First-principles data

Crystal & Case & Method & Remark & Energy of the substitutional Cr above the most stable state of Cr there [eV] & Energy of the pair of substitutional Cr and a vacancy on Cu sites above the most stable state of Cr there [eV] & Energy of the Cr interstitial or interstitialcy above the most stable state of Cr there [eV] \\
\hline
Cr diffusion along the coincidence interface of Cu(111) with β-Si3N4(0001) & matched at 9:1 surface cells, rotated by 0°, Si3N4 strained by -0.3% and -0.3% & r2SCAN & this method missed its lab check; an idealized interface & 0.00 & 0.63 & 0.44 \\